{"compound": "ZrHf2Se4Te2", "space_group": "P3m1", "method": "HISS", "remark": "doubtful", "calculated smallest direct gap [eV]": 1.193}